gas-phase reaction Hf(CH3O)(MeCp)2(CH3) + Si(OH)(NH2)3 → Hf(OSi(NH2)3)(MeCp)2(CH3) + CH3OH, second reactant: a molecular model of a silanol on nitride; surface modeled: silicon nitride by transition-state theory with Eckart tunneling on ωB97M-V//ωB97X-D3(BJ) (remark: not checked against measurements; overstated, as the saddle lies below the reactants) => log10 rate constant (cm3 molecule-1 s-1, 100 °C, high-P limit) -16.2, log10 rate constant (cm3 molecule-1 s-1, 200 °C, high-P limit) -16.5, log10 rate constant (cm3 molecule-1 s-1, 300 °C, high-P limit) -16.6, log10 rate constant (cm3 molecule-1 s-1, 400 °C, high-P limit) -16.7
reaction of SiBr4 with CH3OH to form SiBr3OCH3 and HBr in the gas phase by transition-state theory with Eckart tunneling on PW6B95-D3(BJ)//ωB97X-D3(BJ) (remark: the same calculation in ωB97M-V missed its lab check on rates) => log10 rate constant (cm3 molecule-1 s-1, 100 °C, high-P limit) -22.9, log10 rate constant (cm3 molecule-1 s-1, 200 °C, high-P limit) -21.1, log10 rate constant (cm3 molecule-1 s-1, 300 °C, high-P limit) -19.8, log10 rate constant (cm3 molecule-1 s-1, 400 °C, high-P limit) -18.9
the gas-phase addition MoOF4 + H2O → Mo(OH)2F4 by transition-state theory with Eckart tunneling on ωB97M-V//ωB97X-D3(BJ) (remark: not checked against measurements; may be far slower at low pressure) => log10 rate constant (cm3 molecule-1 s-1, 100 °C, high-P limit) -28.3, log10 rate constant (cm3 molecule-1 s-1, 200 °C, high-P limit) -25.2, log10 rate constant (cm3 molecule-1 s-1, 300 °C, high-P limit) -23.1, log10 rate constant (cm3 molecule-1 s-1, 400 °C, high-P limit) -21.6
the gas-phase ligand exchange TiF4 + AlH3 → TiHF3 + AlH2F by transition-state theory with Eckart tunneling on CCSD(T)//ωB97X-D3(BJ) (remark: not checked against measurements; in ωB97M-V at 300 °C it's limited by collisions, so only an upper bound; overstated, as the saddle lies below the reactants; its basis overbinds saddles with such heavy atoms, so the barrier is probably too low) => log10 rate constant (cm3 molecule-1 s-1, 100 °C, high-P limit) -9.4, log10 rate constant (cm3 molecule-1 s-1, 200 °C, high-P limit) -9.3, log10 rate constant (cm3 molecule-1 s-1, 300 °C, high-P limit) -9.3, log10 rate constant (cm3 molecule-1 s-1, 400 °C, high-P limit) -9.3
the gas-phase protolysis Mo(CH2CHCH2)Cp(CO)2 + HCl → MoCpCl(CO)2 + CH3CHCH2 by transition-state theory with Eckart tunneling on ωB97M-V//ωB97X-D3(BJ) (remark: this method missed its lab check on rates) => log10 rate constant (cm3 molecule-1 s-1, 100 °C, high-P limit) -25.3, log10 rate constant (cm3 molecule-1 s-1, 200 °C, high-P limit) -22.8, log10 rate constant (cm3 molecule-1 s-1, 300 °C, high-P limit) -21.1, log10 rate constant (cm3 molecule-1 s-1, 400 °C, high-P limit) -19.9
reaction of MoOF4 with CH3OH to form MoO(CH3O)F3 and HF in the gas phase by transition-state theory with Eckart tunneling on r2SCAN-D4//ωB97X-D3(BJ) (remark: the same calculation in ωB97M-V missed its lab check on rates) => log10 rate constant (cm3 molecule-1 s-1, 100 °C, high-P limit) -14.1, log10 rate constant (cm3 molecule-1 s-1, 200 °C, high-P limit) -14.1, log10 rate constant (cm3 molecule-1 s-1, 300 °C, high-P limit) -14.0, log10 rate constant (cm3 molecule-1 s-1, 400 °C, high-P limit) -13.9
gas-phase reaction Hf(CH3O)3Cp + SiH(NH2)3 → HfH(CH3O)2Cp + Si(NH2)3(OCH3), second reactant: a molecular model of a hydride on nitride; surface modeled: silicon nitride by transition-state theory with Eckart tunneling on PBE0-D3(BJ)//ωB97X-D3(BJ) (remark: not checked against measurements; another of the model's groups binds in the highest saddle, which may lie too low; overstated, as the saddle lies below the reactants) => log10 rate constant (cm3 molecule-1 s-1, 100 °C, high-P limit) -17.9, log10 rate constant (cm3 molecule-1 s-1, 200 °C, high-P limit) -17.8, log10 rate constant (cm3 molecule-1 s-1, 300 °C, high-P limit) -17.7, log10 rate constant (cm3 molecule-1 s-1, 400 °C, high-P limit) -17.6
gas-phase addition pathway from WO2Cl2 + CH4 to W(CH3O)(OH)Cl2 by transition-state theory with Eckart tunneling on CCSD(T)//ωB97X-D3(BJ) (remark: not checked against measurements; needs a change of spin, so may be far slower; may be far slower at low pressure; a path in another spin may be far faster; strong spin-orbit coupling is left out; its basis overbinds saddles with such heavy atoms, so the barrier is probably too low) => log10 of the high-pressure-limit rate constant (cm³ molecule⁻¹ s⁻¹) for the singlet pathway at 100 °C -65.5, log10 of the high-pressure-limit rate constant (cm³ molecule⁻¹ s⁻¹) for the singlet pathway at 200 °C -54.3, log10 of the high-pressure-limit rate constant (cm³ molecule⁻¹ s⁻¹) for the singlet pathway at 300 °C -47.0, log10 of the high-pressure-limit rate constant (cm³ molecule⁻¹ s⁻¹) for the singlet pathway at 400 °C -41.9
gas-phase ligand exchange between ZrCl4 and Si2H6 to form ZrHCl3 and SiH3SiH2Cl by transition-state theory with Eckart tunneling on PBE0-D3(BJ)//ωB97X-D3(BJ) (remark: not checked against measurements) => log10 rate constant (cm3 molecule-1 s-1, 100 °C, high-P limit) -29.0, log10 rate constant (cm3 molecule-1 s-1, 200 °C, high-P limit) -25.9, log10 rate constant (cm3 molecule-1 s-1, 300 °C, high-P limit) -23.8, log10 rate constant (cm3 molecule-1 s-1, 400 °C, high-P limit) -22.4
gas-phase reaction Si(CH3)3(N(CH3)2) + Si(NH2)(OSiH3)3 → Si(CH3)3(NH2) + Si(OSiH3)3(N(CH3)2), second reactant: a molecular model of an amino group on oxide; surface modeled: silicon oxynitride by transition-state theory with Eckart tunneling on r2SCAN-D4//ωB97X-D3(BJ) (remark: not checked against measurements; part of the path wasn't followed, so the barrier may be higher) => log10 rate constant (cm3 molecule-1 s-1, 100 °C, high-P limit) -32.1, log10 rate constant (cm3 molecule-1 s-1, 200 °C, high-P limit) -29.4, log10 rate constant (cm3 molecule-1 s-1, 300 °C, high-P limit) -27.7, log10 rate constant (cm3 molecule-1 s-1, 400 °C, high-P limit) -26.4
the gas-phase reaction Mo(CO)5 + Si(OH)(CH3)(OSiH3)2 → MoH(OSi(CH3)(OSiH3)2)(CO)5, second reactant: a molecular model of a silanol beside a methyl; surface modeled: a low-k organosilicate by transition-state theory with Eckart tunneling on r2SCAN-D4//ωB97X-D3(BJ) (remark: not checked against measurements) => log10 rate constant (cm3 molecule-1 s-1, 100 °C, high-P limit) -24.8, log10 rate constant (cm3 molecule-1 s-1, 200 °C, high-P limit) -23.1, log10 rate constant (cm3 molecule-1 s-1, 300 °C, high-P limit) -22.0, log10 rate constant (cm3 molecule-1 s-1, 400 °C, high-P limit) -21.1
the gas-phase reaction Ru(C2H5)Cp(CO)2 + Si(OH)(NH2)3 → Ru(OSi(NH2)3)(C2H5)(CO)2 + CpH, second reactant: a molecular model of a silanol on nitride; surface modeled: silicon nitride by transition-state theory with Eckart tunneling on PW6B95-D3(BJ)//ωB97X-D3(BJ) (remark: not checked against measurements; another of the model's groups binds in the highest saddle, which may lie too low; part of the path wasn't followed, so the barrier may be higher) => log10 rate constant (cm3 molecule-1 s-1, 100 °C, high-P limit) -28.7, log10 rate constant (cm3 molecule-1 s-1, 200 °C, high-P limit) -26.3, log10 rate constant (cm3 molecule-1 s-1, 300 °C, high-P limit) -24.8, log10 rate constant (cm3 molecule-1 s-1, 400 °C, high-P limit) -23.6
reaction Zn(C2H5)2(g) + SiH4(g) → Zn(C2H5)(SiH3)(g) + C2H6(g) by transition-state theory with Eckart tunneling on PBE0-D3(BJ)//ωB97X-D3(BJ) (remark: not checked against measurements) => log10 rate constant (cm3 molecule-1 s-1, 100 °C, high-P limit) -32.7, log10 rate constant (cm3 molecule-1 s-1, 200 °C, high-P limit) -28.6, log10 rate constant (cm3 molecule-1 s-1, 300 °C, high-P limit) -25.8, log10 rate constant (cm3 molecule-1 s-1, 400 °C, high-P limit) -23.8
abstraction reaction TaI5 + H → TaI4 + HI in the gas phase by transition-state theory with Eckart tunneling on PBE0-D3(BJ)//ωB97X-D3(BJ) (remark: not checked against measurements; strong spin-orbit coupling is left out) => log10 rate constant (cm3 molecule-1 s-1, 100 °C, high-P limit) -9.2, log10 rate constant (cm3 molecule-1 s-1, 200 °C, high-P limit) -9.3, log10 rate constant (cm3 molecule-1 s-1, 300 °C, high-P limit) -9.3, log10 rate constant (cm3 molecule-1 s-1, 400 °C, high-P limit) -9.3
gas-phase ligand exchange Cu(acac)2 + SiH3N(CH3)2 → Cu(N(CH3)2)(acac) + SiH3OC(CH3)(CHC(CH3)(O)), acac: acetylacetonate by transition-state theory with Eckart tunneling on r2SCAN-D4//ωB97X-D3(BJ) (remark: not checked against measurements) => log10 rate constant (cm3 molecule-1 s-1, 100 °C, high-P limit) -25.0, log10 rate constant (cm3 molecule-1 s-1, 200 °C, high-P limit) -23.1, log10 rate constant (cm3 molecule-1 s-1, 300 °C, high-P limit) -21.8, log10 rate constant (cm3 molecule-1 s-1, 400 °C, high-P limit) -20.9
abstraction reaction BBr3 + H → BBr2 + HBr in the gas phase by transition-state theory with Eckart tunneling on PW6B95-D3(BJ)//ωB97X-D3(BJ) => log10 rate constant (cm3 molecule-1 s-1, 100 °C, high-P limit) -18.9, log10 rate constant (cm3 molecule-1 s-1, 200 °C, high-P limit) -17.0, log10 rate constant (cm3 molecule-1 s-1, 300 °C, high-P limit) -15.8, log10 rate constant (cm3 molecule-1 s-1, 400 °C, high-P limit) -14.9